Computed values

gaseous RuH2F⁻, triplet, anion of: fluorodihydridoruthenium | PBE0-D3(BJ)//ωB97X-D3(BJ) (remark: the singlet is spin-contaminated, so the true gap is probably about twice this) | electronic energy of the singlet relative to the triplet 0.41 eV
S at the coincidence interface of Rh(111) with Al-terminated α-Al2O3(0001), one solute atom per 0.75 nm², matched at 3:1 surface cells, rotated by 30°, Al2O3 strained by -2.2% and -2.2% | DFT-PBEsol (remark: not checked against measurements; an idealized interface, with no sites tried inside the Al2O3; the cell's two interfaces act on each other across the thin layer) | segregation energy from a substitutional site in bulk Rh (negative if bound) (most stable site) -1.26 eV
amorphous oxide with a metal composition of In:Ga:Zn = 1:1:4, O atom (bonded to 1 In and 3 Zn at 1.91 to 2.14 Å), pristine structure from quench run 4 | HSE06 on r2SCAN geometries (remark: such values missed their lab check; a learned potential made the glass) | quadrupole coupling C_Q of ¹⁷O -3.73 MHz
Ti(C2H4)Cl3 adsorbed at the Al-terminated γ-TiAl(110) surface | rev-vdW-DF2 | longest Ti-Cl bond length within the adsorbate 2.51 Å
cubic Au (space group Fm-3m), In_Au at the ISF on the (111) plane, bulk site taken as the zero of energy | RPBE on rescaled r2SCAN geometries (VASP) (remark: not checked against measurements) | site energy (1.2 Å from the fault's middle, in hexagonal stacking) -0.058 eV | site energy (3.6 Å from the fault's middle, in cubic stacking) -0.025 eV
amorphous Al2O3 with 7.2 OH per nm², reaction [C2H5O]* + Hf(NMe2)4 → NMe2* + [C2H5O]Hf(NMe2)3 (Hf(NMe2)4 = tetrakis(dimethylamido)hafnium) at a full inhibitor layer of ethanol (bound by EtOH + OH* → C2H5O* + H2O; 5.4 per nm²), 1.11 nm² cell, gas at 10 Pa | transition-state theory on rev-vdW-DF2//r2SCAN+rVV10 (remark: not checked against measurements; from a constrained structure, not a true saddle; in the adsorbed product the ligand only bridges to the surface; one patch of a glass that a learned potential made; the products lie above the transition state; the slab has a lower form; with estimated vibrations) | log10 of the reverse rate constant in s⁻¹ (250 °C) 10.2
tetragonal WSi2 (space group I4/mmm), freestanding 0.91 nm thick membrane with (110) surface orientation, made, 4 ML, T = 300 K, I ∥ [1-1-1] | DFT-r2SCAN (remark: not checked against measurements) | ballistic conductance per width 6.68 G₀/nm | ballistic conductance per cross-sectional area 0.569 ×10¹⁵ S/m² | ratio to the bulk's ballistic conductance per area 3.74 | ratio to the bulk's conductivity (at the same constant relaxation time) 1.96
amorphous SiO2 with 4.1 OH/nm², reaction C4H10O3P* + H2O → BuPO3H2 + OH* at a full inhibitor layer of butylphosphonic acid (bound by BuPO3H2 + OH* → PC4H10O3* + H2O; 3.4 per nm²), cell footprint 1.45 nm² | rev-vdW-DF2//r2SCAN+rVV10 (remark: r2SCAN+rVV10 missed its lab check on layers' densities and losses; one patch of a glass that a learned potential made; the saddle covers only part of the step; the slab has a lower form; the top comes before the co-reactant splits) | activation barrier (from the adsorbed state) 1.35 eV | transition-state energy (relative to the separated reactants) 0.50 eV
pristine ruthenium (0001) substrate, Cl atom (in Cl3Ti; bonded to Ti, and to Ru of the surface; one of 2 alike) of the adsorbed product of the step TiCl4 → TiCl3* + Cl*, adsorption density 0.99 nm⁻² | PBEsol ΔSCF on r2SCAN+rVV10 geometries (remark: its lab check passed, but had no case like this; the product may have lower forms) | core-level Cl 2p3/2 binding energy (from the Fermi level, calibrated to one measured line) 198.74 eV
tungsten on gallium's site with extra fluorine near the interface of amorphous SiO2 on amorphous InGaZnO4, model 2, 6.8 Å deep in a-InGaZnO4, measured from interface 1 | DFT-r2SCAN (remark: one site in one model; shallow levels aren't counted; includes a wider rearrangement of the stack) | stable charge across the gap of amorphous InGaZnO4 2 e
pristine RuAl(110), C atom (bonded to 3 H and Si; one of 6 alike) of intact adsorbed SiMe3(NHSiMe3), adsorption density 1.00 nm⁻² | r2SCAN on r2SCAN+rVV10 geometries (remark: at best metastable, as a reacted form is lower; the hole is probably overscreened in this small cell; a charge-transfer final state, so the main line may lie higher) | Bader charge of C (with the core hole, counting its charge) -1.42 e | adsorbate's gain of Bader electrons with the core hole (which overstates the charge transfer) 0.54
amorphous indium zinc oxide with an atomic In:Zn ratio of 1:3, O atom (bonded to 2 In and 2 Zn at 1.92 to 2.18 Å) (the lower in coupling of 2 such), pristine structure from quench run 1 | HSE06 on r2SCAN geometries (remark: such values missed their lab check; a learned potential made the glass; the sign means little, as η is near 1) | quadrupole coupling C_Q of ¹⁷O 1.08 MHz
cubic W (space group Im-3m), vacancy-mediated migration of Al, substituting for W, as a complex with a vacant W site | PBEsol on r2SCAN geometries (remark: not checked against measurements) | migration barrier (in all three dimensions) 1.96 eV | top of the highest hop in which the guest moves (above the lowest guest-vacancy pair) 0.59 eV | solute-vacancy binding energy (positive if they attract) 0.18 eV
aqueous silicon–silicon bond oxidation in the SiH2(OH)–SiH3 cluster model of Si with peracetic acid as the oxidizer, with 3 extra water molecules treated explicitly, 1 mol L⁻¹ etchant, oxidation via a multistep mechanism | ωB97M-V/SMD//B3LYP-D4 (remark: this method missed its lab check; the change with temperature is unreliable) | Gibbs energy barrier at 80 °C (largest rise from the reactants or any minimum reached first) 95.5 kJ/mol | log10 of the Eyring rate per bond in s⁻¹ (80 °C, 1 mol/L of etchant) -1.3
fourth transition state in the aqueous cleavage of the Si-O bond of SiF3-OB(OH)3⁻ (a cluster model of borosilicate glass) by H3PO4, 3 further explicit waters, etchant at 1 mol/L, associative path; at this point: 2 H transfers | ωB97M-V/SMD//B3LYP-D4 | Si-O Wiberg bond order (bond to the leaving group) 0.42 | intrinsic atomic orbital charge on the central Si 1.94 e | intrinsic atomic orbital charge on the leaving O -0.73 e
InGaZnO4 (space group R3m) doped with 3.1×10²¹ cm⁻³ Ta on 25% of the In sites, layered Ga/Zn ordering, periodically repeated neutral impurities, r2SCAN lattice of the pure host crystal, spin-orbit coupling not included | HSE06 on r2SCAN geometries (remark: not checked against measurements) | Fermi level above the conduction band edge (undoped host with as many electrons in jellium) 2.116 eV
orthorhombic LaNi2In (space group Pmma), relaxed using the r2SCAN functional, b the shortest axis and c the longest | DFT-HSE06 | ballistic conductance per area (across the (001) plane) 0.360 ×10¹⁵ S/m² | ballistic conductance per area (across the (100) plane) 0.426 ×10¹⁵ S/m² | ballistic conductance per area (across the (010) plane) 0.443 ×10¹⁵ S/m² | ballistic conductance per area (across the (110) plane) 0.449 ×10¹⁵ S/m² | ballistic conductance per area (across the (101) plane) 0.389 ×10¹⁵ S/m² | ballistic conductance per area (across the (011) plane) 0.452 ×10¹⁵ S/m²
gaseous Co(CO)(NO)(SMe2)⁺, doublet, cation of: carbonyl(dimethyl sulfide)(nitrosyl)cobalt | ωB97X-D3(BJ) | Hirshfeld spin population on the nitrosyl ligand -0.84 | Hirshfeld spin population on the dimethyl sulfide ligand 0.03
Σ3 (111)[1-10] symmetric tilt grain boundary in rock-salt TiC | DFT-PBEsol (remark: not checked against measurements) | work of separation 9.85 J/m²
gas-phase dissociation SnMeF → SnF + CH3 | PBE0-D3(BJ)//ωB97X-D3(BJ) (remark: not checked against measurements) | bond dissociation energy at 0 K 2.36 eV
Bi at the coincidence interface of Cu(111) with bcc Ta(110), substituting on the most open Cu site, one solute atom per 0.78 nm², matched at 14:10 surface cells, rotated by 10.2°, Ta strained by 3.1% and -2.7% | DFT-r2SCAN (remark: not checked against measurements; an idealized interface, with no sites tried inside the Ta) | segregation energy from a substitutional site in bulk Cu (negative if bound) -0.64 eV
the gas-phase ligand exchange SiH3N(CH3)2 + Al(N(CH3)2)3 → SiH2(N(CH3)2)2 + AlH(N(CH3)2)2 | ωB97X-D3(BJ) | activation entropy at 298 K and 1 bar (from separated reactants, singlet path) -222.0 J/(mol K) | zero-point contribution to the activation enthalpy (from separated reactants, singlet path) 11.3 kJ/mol
TaN (space group P-6m2), Ni migration by the vacancy mechanism, on N's site, paired with a vacancy of N | optB86b-vdW on r2SCAN geometries (remark: the same calculation in r2SCAN missed its lab check; may not be converged with the cell's size) | activation energy of diffusion at a fixed vacancy concentration 1.95 eV
amorphous oxide with a metal composition of In:Ga:Zn = 1:2:1, O atom (bonded to 4 Ga; to 3 Ga without the defect; 3.43 Å from the defect) at an O vacancy (charge +2; the missing O was bonded to 2 Ga and 1 Zn; nearest metals Zn at 2.2 Å, Ga at 2.3 Å, Ga at 2.6 Å, Zn at 3.3 Å and Zn at 3.5 Å) | HSE06 on r2SCAN geometries (remark: such values missed their lab check; a learned potential made the glass) | quadrupole coupling C_Q of ¹⁷O 4.08 MHz
amorphous In-Ga-Zn oxide (In:Ga:Zn = 5:1:3), O atom (bonded to 4 In at 2.15 to 2.22 Å) (the highest in coupling of 3 such), defect-free, quenched sample 1 | HSE06 on r2SCAN geometries (remark: such values missed their lab check; a learned potential made the glass) | quadrupole coupling C_Q of ¹⁷O 2.69 MHz
cubic C (space group Fd-3m), Ge on a lattice site, charge state 0, 1×10²⁰ defects per cm³ | r2SCAN + T-matrix and Boltzmann transport (remark: this method missed its lab check) | lattice thermal conductivity at 200 K 932 W/(m K) | lattice thermal conductivity at 400 K 508 W/(m K) | lattice thermal conductivity at 600 K 438 W/(m K)
amorphous InGaZnO4 with 6.9 OH/nm², reaction O-[C3H9Si]* + MoO2Cl2 → O-MoO2Cl* + [C3H9Si]Cl at a full inhibitor layer of (dimethylamino)trimethylsilane (bound by SiMe3(NMe2) + H* → SiC3H9* + C2H7N; 3.4 per nm²), 1.16 nm² slab cell, gas phase at 10 Pa | transition-state theory on rev-vdW-DF2//r2SCAN+rVV10 (remark: not checked against measurements; one patch of a glass that a learned potential made; the slab has a lower form; with estimated vibrations) | Arrhenius activation energy of the reaction from the adsorbed state (400 °C) 2.07 eV | log10 of the rate constant of the reaction from the adsorbed state in s⁻¹ (400 °C) -5.2 | log10 of the reverse rate constant in s⁻¹ (400 °C) 10.3 | log10 of the reaction probability per collision (400 °C) -20.7
single Fe atom on freestanding 1H-NbS2 monolayer with an S divacancy formed by removing the top and bottom S atoms of one column, where the atom settles on the sheet | rev-vdW-DF2 | Bader charge of Fe -0.44 e | Hirshfeld moment of Fe 0.00 μB | net spin moment 0 μB | shortest Fe-Nb distance 2.31 Å
Ir(100) + 13.6 H/nm² (adsorbed on the bare surface), simulation cell with a 1.18 nm² cross-section parallel to the surface | r2SCAN+rVV10 (remark: from a provisional projection) | mean ICOHP of the intact back bonds to Ir before the modification (surface Ir bonded to 2 H of the added atoms) -1.62 eV | mean ICOHP of the intact back bonds to Ir after the modification (surface Ir bonded to 2 H of the added atoms) -1.45 eV
surface reaction AlH(CH3)2Cl_ads → AlH(CH3)2_ads + Cl_ads on IrAl(110), Al/Ir termination | r2SCAN+rVV10//rev-vdW-DF2 (remark: this method puts whole depositions too far uphill; a bond is so stretched that an adsorbate may be little more than its pieces) | reaction energy (each species adsorbed separately) 0.30 eV
hexagonal ZrB2 (space group P6/mmm), vacancy-mediated migration of W, substituting for Zr, as a complex with a vacant Zr site | PBEsol on r2SCAN geometries (remark: not checked against measurements; activation energies built on it missed their lab check) | migration barrier (within the (001) plane) 7.05 eV | upper bound on the migration barrier (in all three dimensions) 8.63 eV | top of the highest hop in which the guest moves (above the lowest guest-vacancy pair) 7.05 eV
Cl-terminated Si(100)-(2×1), one Cl per surface dimer atom, reaction Cl* + B2H6 → H* + B2H5Cl, 1.18 nm² slab cell, gas phase at 10 Pa | transition-state theory on ωB97M-V//r2SCAN+rVV10 (remark: r2SCAN+rVV10 missed its lab check on sticking probabilities) | log10 of the net rate per site in s⁻¹, ignoring competing reactions (150 °C) -20.8 | log10 of the net rate per site in s⁻¹, ignoring competing reactions (250 °C) -16.6 | log10 of the net rate per site in s⁻¹, ignoring competing reactions (350 °C) -13.7 | log10 of the net rate per site in s⁻¹, ignoring competing reactions (450 °C) -11.6